First-principles data

According to r2SCAN meta-GGA, YIr4Sn6 (space group I-42m) has an ε_2^inter(3 eV) of 20 and an ε_2^inter(5 eV) of 12.